Computed values

DFT (PBEsol) gives Al6SbAs5 (P31m) a lattice constant a of 7.037 angstrom, a cell parameter along the c axis of 6.681 angstrom, a ρ of 3.815 g/cm^3, a mean nearest-neighbour distance of 2.476 angstrom and a minimum distance between any two atoms of 2.446 angstrom. DFT (PBE) predicts that BeCd2ZnSe4 (Pm) has a lattice constant a of 6.843 angstrom, a unit-cell parameter b of 4.093 angstrom, a cell parameter along the c axis of 7.098 angstrom, a ρ of 5.138 g/cm^3, a mean nearest-neighbour distance of 2.419 angstrom and a mean Zn–neighbor distance (4 nearest neighbors) of 2.537 angstrom. DFT (r2SCAN) gives B2 potassium bromide a lattice constant a of 3.975 angstrom. DFT (PBEsol) gives Co4ScZr (F-43m, #216) a lattice constant a of 6.767 angstrom.